{"formula": "KCdAlSb2", "sg": "Cmme", "xc": "r2SCAN+rVV10", "net spin moment [μ_B/atom]": 0.0}
{"formula": "LaTeF", "sg": "P63/mmc", "xc": "DFT-HSE06", "net spin moment [μ_B/atom]": 0.0}
{"formula": "EuPt5InP2", "sg": "P4/mmm", "xc": "DFT-r2SCAN", "net spin moment [μ_B/atom]": 0.0}
{"formula": "Ti8C5", "sg": "R-3m", "xc": "DFT-r2SCAN", "net spin moment [μ_B/atom]": 0.0}
{"formula": "RbFeF3", "sg": "P-1", "xc": "r2SCAN+U", "net spin moment [μ_B/atom]": 0.4, "observed": "RbFeF3 (phase not stated): saturation moment per atom = 0.103 μB (1.46 K, weak spontaneous moment)"}
{"formula": "Li3Al3Sb2As2", "sg": "F-43m", "xc": "DFT-r2SCAN", "net spin moment [μ_B/atom]": 0.0}
{"formula": "Cs2TlInTe4", "sg": "I-42m", "xc": "r2SCAN+rVV10", "net spin moment [μ_B/atom]": 0.0}
{"formula": "RbNa2AuO2", "sg": "Pnnm", "xc": "r2SCANh", "net spin moment [μ_B/atom]": 0.0}